{"compound": "YCu₂O₄", "space_group": "I4₁/a, tetragonal", "system": "+1.5% biaxial strain in the (001) plane", "method": "vdW-DF2", "net spin moment [μB/atom]": 0.13}
{"compound": "stannite-type CuMn2InSe4", "space_group": "I-42m", "system": "-0.5% uniaxial strain along [110]", "method": "r2SCAN+rVV10", "net spin moment [μB/atom]": 0.00}
{"compound": "CsV₂S₂O", "space_group": "P4/mmm, tetragonal", "method": "DFT-LDA", "net spin moment [μB/atom]": 0.00}
{"compound": "CrPt₆In", "space_group": "P4/mmm, tetragonal", "method": "GGA-PBEsol", "net spin moment [μB/atom]": 0.29}
{"compound": "EuCa6", "space_group": "R-3", "system": "+1.2% biaxial strain in the (0001) plane", "method": "r2SCAN meta-GGA", "net spin moment [μB/atom]": 1.13}
{"compound": "Pr₂Ru₂Al₂C", "space_group": "C2/m, monoclinic", "method": "GGA-PBEsol", "net spin moment [μB/atom]": 0.61}
{"compound": "FeCoPd₄Ni₁₀", "space_group": "C2/m, monoclinic", "system": "-0.5% uniaxial strain along [010]", "method": "HSE03", "net spin moment [μB/atom]": 0.93}
{"compound": "CeAu₄ZnGa", "space_group": "I4̄m2, tetragonal", "method": "GGA-PBEsol", "net spin moment [μB/atom]": 0.07}